Simulation summary

1. monoclinic LuSc3C2F4 (space group Cm, No. 8): HSE06 theoretical density 5.072 g/cm³, average nearest-neighbour interatomic distance 2.228 Å, unit-cell parameter a 15.06 Å, lattice constant b 3.337 Å, lattice parameter c 5.777 Å, β (conventional cell) 112.4 °
2. CsRbH2Cl4 (space group I422): rSCAN (remark: doubtful: it includes the strain energy of another functional's geometry) formation energy from the elements -1.45 eV atom⁻¹
3. monoclinic AuCuF6 (space group P21/c, No. 14), (010) face, film thickness 13.8 Å: HSE06 vacuum work function 8.95 eV
4. cubic Be3HgS4 (space group P-43m, No. 215): MACE-MPA-0 (machine-learned potential) arithmetic mean of the Voigt and Reuss shear moduli 36.45 GPa, VRH-averaged elastic modulus E 93.69 GPa, C11 107.7 GPa, C12 55.28 GPa, C44 45.47 GPa, Poisson's ratio (Voigt–Reuss–Hill average) 0.285
5. 4H-ZnS: HSE06 calculated largest gap near EF 3.314 eV, calculated HOMO-LUMO gap 3.314 eV [measured: band gap 3.85 eV (4H)]
6. Sc4CNO2 (space group I4/mmm): r²SCAN unit-cell parameter a 4.522 Å, lattice parameter c 8.971 Å
7. rhombohedral AuIn2Sn2Sb (space group R-3m, No. 166), (11-20) face, film thickness 10.8 Å: r²SCAN (remark: doubtful) electronic density of states near the Fermi level (within about 0.2 eV) 0.492 states/eV per atom
8. rhombohedral Pt2Cu3Al2 (space group R3m, No. 160), (11-20) face, film thickness 5.5 Å: HSE06 electronic density of states near the Fermi level (within about 0.2 eV) 0.263 states/eV per atom
9. La3Cu3Bi4 (space group I-43d), Se substituting for Bi, 1 in 16: PBEsol (remark: doubtful) substitutional energy -0.55 eV
10. monoclinic CsLiCd3O4 (space group Cm, No. 8): HISS calculated largest gap near EF 3.010 eV, calculated HOMO-LUMO gap 3.010 eV
11. hexagonal MnCuGa (space group P63/mmc, No. 194): r²SCAN electronic density of states near the Fermi level (within about 0.2 eV) 0.489 states/eV per atom, spin polarization P close to the Fermi level -54.80 %, largest local magnetic moment (spin contribution) 3.812 μ_B
12. trigonal Sc3NiGa3Ge2 (space group P31m, No. 157), silicon substitutional on germanium, 1-in-6 replacement: r²SCAN substitutional energy 0.06 eV
13. triclinic Zr2Mo2C3 (space group P-1, No. 2), chlorine substitutional on carbon (next to 3 Mo and 3 Zr), 1-in-15 replacement: optPBE-vdW (remark: doubtful: it includes the strain energy of another functional's geometry) substitutional energy 2.49 eV
14. γ2-Mn5Al8 (space group R3m, No. 160), cobalt substitutional on manganese (next to 6 Al and 6 Mn), 1-in-10 replacement: PBEsol electronic density of states near the Fermi level (within about 0.4 eV) 0.652 states/eV per atom, spin polarization P close to the Fermi level -8.57 %, net magnetic moment of the simulation cell (spin only) 2.311 μ_B, largest local magnetic moment (spin contribution) 1.088 μ_B
15. cubic MoCr4Pt (space group F-43m, No. 216), neutral molybdenum-on-platinum antisite defect, periodic cell with 24 atoms: MS1 electronic density of states near the Fermi level (within about 0.4 eV) 0.950 states/eV per atom
16. KNa2P, slab model of the (110) surface, roughly 8 angstroms thick, using the ordered phase's crystallographic axes, outermost sodium atoms replaced by silver: HSE06 calculated E_gap 0.00 eV
17. orthorhombic TiNbAl3Pt3 (space group Pmm2, No. 25): r2SCAN+D3(BJ) V/N 15.2 A^3/atom
18. cubic MnCoPtGa (space group F-43m, No. 216), (110) face, film thickness 8.4 Å: HSEsol net magnetic moment μ 1.45 Bohr magnetons per atom
19. Sc6SiTe5 (space group C2/m): r²SCAN unit-cell parameter a 7.161 Å, lattice constant b 12.40 Å, lattice parameter c 7.152 Å, theoretical density 5.191 g/cm³, average nearest-neighbour interatomic distance 2.755 Å, β (conventional cell) 109.5 °
20. C15 NbCo2, cadmium substitutional on niobium, 1-in-8 replacement: PET-OMat-S (machine-learned potential) substitutional energy 0.93 eV
21. Si4CGe3 (space group Pmm2), P substituting for Si (site 8 of 8), 12.5% P: PBEsol electronic density of states near the Fermi level (within about 0.4 eV) 0.128 states/eV per atom
22. InAlSe2 (space group C2/c): TASK direction-averaged hole mass mh (harmonic mean) 0.528 m_0
23. orthorhombic Co4PtNi3 (space group Pmma, No. 51), neutral cobalt vacancy (site 2 of 2), 32 atoms per supercell, pure elements as reference: MACE-MPA-0 (machine-learned potential) defect formation enthalpy ΔHf 1.38 eV
24. tetragonal BeAg2I4 (space group I-42m, No. 121), bromine substitutional on iodine, x_Br = 12.5%: DD-RSH-CAM calculated largest gap near EF 4.606 eV, calculated HOMO-LUMO gap 4.606 eV